DFT results

## α-cristobalite SiO2(101) with 4.9 single silanols per nm², band of the Si-O stretch of OH bonded to Si (mixed with the bend of OH bonded to Si; motion of the slab's own bonds; 3 modes per cell) at the reacting site before the step Hf-O-H* + HfCl4 → Hf-O-HfCl3* + HCl (earlier: HfCl4 binds at O-H and loses Cl as HCl, then H2O replaces the grafted group's Cl with OH, releasing HCl (three times)), 1.6 nm² cell
r²SCAN+rVV10 results
mean bond length ⟨r⟩ of the stretching bonds: 1.619 Å
Cartesian force constant of the bonded pair projected onto the bond axis: 27.6 eV/Å²
participation of the named motion in the band: 59 %

## neutral S atom interacting with a neutral Cr atom in vacuum, lowest state identified, spin-unrestricted SCF
scalar-relativistic r²SCAN results
S² expectation value at an internuclear distance of 0.5 Å: 2.01
S² expectation value at an internuclear distance of 0.6 Å: 2.01
S² expectation value at an internuclear distance of 0.7 Å: 2.01
S² expectation value at an internuclear distance of 0.8 Å: 6.00
S² expectation value at an internuclear distance of 0.9 Å: 6.00
S² expectation value at an internuclear distance of 1 Å: 2.01

## the aqueous cleavage of the Hf-N bond of Hf(OH)3-NH2 (a cluster model of the oxidised surface of a nitride of Hf) by H2O2 (keeping its O-O bond), 3 further explicit waters, etchant at 1 mol/L, a path on which the metal first binds the new group
PBE0-D3(BJ)/SMD//B3LYP-D4 results
remark: this method missed its lab check; includes the metal's uptake of water; the metal may hold too few waters
Gibbs free energy at 25 °C of the 3rd intermediate (bond uncleaved, newly coordinated non-aqua ligand on the metal) minus that of the isolated reactants: -124.6 kJ/mol
Gibbs free energy of the fourth transition state (Hf-N bond cleavage) relative to the separated reactants at 25 °C: -77.1 kJ/mol
product-complex free energy at 25 °C, referenced to the free reactants: -105.8 kJ/mol

## wurtzite GaN containing 16.7 at.% indium relative to total cations, (0001) growth plane, -2% biaxial strain, disorder represented by a single quasi-random Ga$_{40}$In$_{8}$N$_{48}$ supercell
GGA-PBEsol results
remark: not checked against measurements
cell parameter a: 3.176 Å
c-axis length: 5.329 Å

## unpassivated silicon (100) in the p(2×2) tilted-dimer structure, F atom (in FS; bonded to S) of reacted SF4 (split into FS (on Si) and 3 × F (on Si)), adsorbed at an areal density of 0.85/nm²
HSE06 ΔSCF on r²SCAN+rVV10 geometries results
remark: its lab check passed, but had no case like this; other products may be lower; less sure, as electrons probably drifted into a level that the hole pulls down
F 1s binding energy (referenced to the vacuum level of the adsorbate-free surface, calibrated to one measured line): 689.87 eV

## Al-doped polar orthorhombic ZrO$_{2}$ (Pca2₁) with Al on 6.25% of cation sites and charge-compensating vacancies on 1.56% of O sites, (001) film, -1% biaxial strain, Zr$_{30}$Al$_{2}$O$_{63}$ SQS cell, homogeneous polarization switching via the tetragonal phase
HSE06 on r²SCAN+rVV10 geometries results
remark: not checked against measurements
activation barrier for ferroelectric switching: 41.7 meV per formula unit

## TaCl5 adsorbed on bare Ge(100), with buckled dimers (p(2×2)), coverage 0.78 per nm², intact
rev-vdW-DF2//r²SCAN+rVV10 results
remark: the same calculation in r2SCAN+rVV10 missed its lab check
ΔE$_{ads}$ (negative means binding): -1.46 eV

## hydroxylated monoclinic HfO$_{2}$($\bar{1}$11) surface (2.3 terminal OH/nm², 2.3 bridging OH/nm²), O atom (in H2HfO2; bonded to H and Hf) of the adsorbed product of the step O-H* + O-Hf(OH)3* → (O)2Hf(OH)2* + H2O (earlier: HfCl4 binds at O-H and loses Cl as HCl, then H2O replaces the grafted group's Cl with OH, releasing HCl (three times)), adsorbed at an areal density of 0.76/nm²
PBEsol ΔSCF on r²SCAN+rVV10 geometries results
remark: its lab check passed, but had no case like this; the product may have lower forms
O 1s binding energy (referenced to the vacuum level of the adsorbate-free surface, calibrated to one measured line): 537.13 eV
ΔBE(O 1s) vs. the substrate peak: 1.78 eV

## NH$_{2}$/NH-terminated amorphous Si$_{3}$N$_{4}$ (4.3 NH$_{2}$/nm², 4.3 NH/nm²), reaction [C4H7O2]* + Hf(NMe2)4 → NMe2* + [C4H7O2]Hf(NMe2)3 (Hf(NMe2)4 = tetrakis(dimethylamido)hafnium) at a full inhibitor layer of butanoic acid (bound by nPrCOOH + NH2* → C4H7O2* + NH3; 4.3 per nm²), 10 Pa gas pressure, 1.16 nm² cell
transition-state theory on ωB97M-V//r²SCAN+rVV10 results
remark: not checked against measurements; from a constrained structure, not a true saddle; its edge-sharing tetrahedra may be unusually reactive; one patch of a glass that a learned potential made; the slab has a lower form; with estimated vibrations
Arrhenius activation energy at 250 °C, relative to the adsorbed state: 4.56 eV
lg(k/s⁻¹) for the reaction starting from the adsorbed state, 250 °C: -35.3
log10 of the fraction of impinging molecules that react at 250 °C: -47.7

## amorphous InGaZnO4 (cooled at 3 K/ps), O atom (bonded to 2 In and 1 Ga; to 2 In, 1 Ga and 1 Zn without the defect; 3.67 Å from the defect) at an O vacancy (charge +2; the missing O was bonded to 2 Ga and 1 Zn; nearest metals Ga at 1.9 Å, Zn at 1.9 Å, Ga at 2.0 Å, Zn at 3.2 Å and Zn at 3.3 Å)
r²SCAN results
remark: such values missed their lab check; a learned potential made the glass
¹⁷O quadrupole coupling C_Q (eQV_zz/h): 4.29 MHz
asymmetry parameter η of the electric field gradient tensor: 0.36

## bare Ru(0001), F atom (in F3S; bonded to S; F-S 1.69 Å) of reacted SF4 (split into F3S (on Ru) and F (on Ru)), coverage 0.99 per nm²
r²SCAN ΔSCF on r²SCAN+rVV10 geometries results
remark: its lab check passed, but had no case like this; other products may be lower
F 1s core-level binding energy (CLBE, Fermi-level reference, aligned to one measured peak): 683.68 eV

## self-trapped holes (a peroxide at charge +2) in amorphous Ga2O3, on atoms within a few Å of an O site at the top of the valence band, originally bonded to Ga at 1.84 Å, Ga at 1.92 Å, Ga at 2.11 Å
HSE06 (relaxed in HSE06) results
remark: a learned potential made the glass; not checked against measurements, and a related check on crystals missed; one site in one model
charge-state transition level (+2/0) under the CBM: 2.37 eV
charge-state transition level (+2/0) referenced to the VBM: 1.02 eV

## interstitial Na in amorphous AlN, net charge +1, Fermi energy at midgap, cell average over ground-state sites
HSE06 on r²SCAN geometries results
remark: not checked against measurements; a learned potential made the glass; the glass settled further in some cells
solution energy with a gas-phase Na atom as reference: -0.97 eV

## bare Pt(111) surface, one impact of a neutral 4 eV Xe atom, 45° off normal, 0 K slab, initial line of flight 1.17 and 1.94 Å from two outermost-layer Pt atoms
r²SCAN molecular dynamics results
remark: not checked against measurements; one trajectory, not a mean
final count N$_{broken}$ of broken slab bonds: 0.00

## amorphous Ga-Zn oxide (Ga:Zn = 1:2), Zn atom (neighbours O at 1.87, 1.93, 2.04 and 2.14 Å; nearest metal Ga at 2.83 Å; 2.54 Å from the defect) at an O vacancy (charge +2; the missing O was bonded to 1 Ga and 2 Zn; nearest metals Zn at 2.1 Å, Ga at 2.5 Å, Zn at 2.5 Å, Ga at 2.6 Å and Ga at 3.7 Å)
LAK ΔSCF on r²SCAN geometries results
remark: not checked against measurements; a learned potential made the glass; without the cell's charged background, about 0.2 eV higher per unit of positive charge
Zn 2p binding energy relative to the average for zinc in the defect-free film: 0.54 eV

## elementary step CCCC_ad → 2 C2_ad on Si-terminated Mo$_{3}$Si(110)
r²SCAN+rVV10//rev-vdW-DF2 results
remark: the same calculation in rev-vdW-DF2 missed its lab check
barrier height from the adsorbed reactant to the transition state: 1.07 eV